Simulation summary

Task: estimate the revPBE result for C6CrTa3V2 (space group P-6).
Answer: formation energy -0.04 eV/atom

Q: What does PBE+D4 give for Ba2K5Sb3 (space group I4/mmm)?
A: The formation energy is -0.52 eV/atom.

Q: What does DFT-r2SCAN give for Fe2Co3Ni3 (space group P4mm) (remark: doubtful: it includes the strain energy of another functional's geometry)?
A: The formation energy is -0.07 eV/atom.

Q: What does DFT (LDA) give for AgF2Li (space group I-42d) (remark: doubtful: it includes the strain energy of another functional's geometry)?
A: The formation energy is -1.98 eV/atom.

Q: What does DFT-r2SCAN give for Si4TaTi3 (space group Pmmm)?
A: The formation energy is -0.45 eV/atom.

Task: estimate the optB88-vdW result for scotlandite (lead(II) sulfite).
Answer: formation energy -1.42 eV/atom
In the lab, PbSO3 (phase not stated) shows a formation enthalpy of -669.9 kJ/mol (298 K).

Q: What does PBE+D3(BJ) give for Sb2SeSI2 (space group Pmc21)?
A: The formation energy is -0.50 eV/atom.

Q: What does DFT-PBEsol give for MgZnO2 (space group Pmn21)?
A: The formation energy is -2.04 eV/atom.

Task: estimate the DFT-r2SCAN result for orthorhombic calcium dichloride (space group Pnnm).
Answer: formation energy -2.72 eV/atom
In experiments on it, the formation enthalpy is -795.8 kJ/mol.

Task: estimate the DFT-PBEsol result for CuO (copper(II) oxide) (space group P63mc) (remark: doubtful).
Answer: formation energy -0.48 eV/atom
In experiments on CuO (C2/c), the formation enthalpy is -157 kJ/mol (298 K).

Task: estimate the DFT-r2SCAN result for a two-dimensional crystal of Hf2S6Ti (space group C2/m) (1 layer) (remark: doubtful: it includes the strain energy of another functional's geometry).
Answer: formation energy -1.70 eV/atom

Task: estimate the PET-MAD-S 1.6 (machine-learned potential) result for Au8BiIn3Pd4 (space group I4/mmm).
Answer: formation energy -0.23 eV/atom

Task: estimate the AM05 result for Ge2Pd6Si (space group P3).
Answer: formation energy -0.65 eV/atom

Task: estimate the LAK result for As3Cd3HgRb (space group Pmm2) (remark: doubtful: it includes the strain energy of another functional's geometry).
Answer: formation energy -0.21 eV/atom

Q: What does DFT-PBE give for zincblende gallium(III) phosphide?
A: The formation energy is -0.42 eV/atom.
As measured, it has a formation enthalpy of -24.8 kcal/mol (sphalerite, 298 K, from cell with red phosphorus, emf).

Task: estimate the PBE+D3(BJ) result for Ti3F6Br2Cl4 (space group C2/m).
Answer: formation energy -2.41 eV/atom

Task: estimate the r²SCAN+rVV10 result for S3Se4TeW4 (space group Cm) (remark: doubtful: it includes the strain energy of another functional's geometry).
Answer: formation energy -0.65 eV/atom

Q: What does DFT-PBEsol give for SiC (carborundum) (space group Pmma)?
A: The formation energy is 0.18 eV/atom.
Experiment gives SiC (phase not stated) a formation enthalpy of -66.98 kJ/mol (298 K).

Task: estimate the DFT-PBE result for Al4LaO12Y3 (space group Im-3m).
Answer: formation energy -3.23 eV/atom

Q: What does DFT-PBEsol give for RbCu3S2 (space group C2/m)?
A: The formation energy is -0.50 eV/atom.

Q: What does DFT-PBE give for AlCuSSe (space group Cc)?
A: The formation energy is -0.72 eV/atom.

Task: estimate the MACE-MPA-0+D3(BJ) (machine-learned potential) result for MgHg2Zn3O6 (space group C2).
Answer: formation energy -1.35 eV/atom

Q: What does DFT-r2SCAN give for GeMg2N4Si (space group P21)?
A: The formation energy is -1.05 eV/atom.

Q: What does DFT-PBEsol give for Al9Ta2Ti (space group C2/m)?
A: The formation energy is -0.36 eV/atom.

Q: What does vdW-DF give for Al3C3Zn (space group R3m) (remark: doubtful: it includes the strain energy of another functional's geometry)?
A: The formation energy is 0.02 eV/atom.

Task: estimate the PW91 result for scheelite-type silver pertechnetate (space group I41/a).
Answer: formation energy -1.27 eV/atom

Q: What does PET-OMat-S (machine-learned potential) give for AlIn2N4Y (space group Cmmm)?
A: The formation energy is -0.52 eV/atom.

Task: estimate the MACE-MPA-0+D3(BJ) (machine-learned potential) result for CsNiCl3 (cesium nickel trichloride) (space group P63/mmc).
Answer: formation energy -1.41 eV/atom

Task: estimate the MACE-MPA-0 (machine-learned potential) result for a two-dimensional crystal of CuO2Sn (space group P4mm) (1 layer) (remark: doubtful: it includes the strain energy of another functional's geometry).
Answer: formation energy -0.96 eV/atom

Q: What does RPBE give for Al3CuPt (space group P3m1) (remark: doubtful: it includes the strain energy of another functional's geometry)?
A: The formation energy is -0.57 eV/atom.

Q: What does PBE+D3(BJ) give for a two-dimensional crystal of Te4TiV (space group P2/m) (1 layer)?
A: The formation energy is -0.34 eV/atom.

Task: estimate the DFT-PBE result for HfN7Ta2Zr4 (space group C2/m).
Answer: formation energy -1.52 eV/atom